First-principles data

Within r2SCAN+D3(BJ)-ATM, a neutral indium vacancy (V_In) in In2Ga5P7 (Imm2) (supercell size: 28 atoms, reference: pure elements) (remark: doubtful: it includes the strain energy of another functional's geometry) is found to have an E_f of 4.51 eV.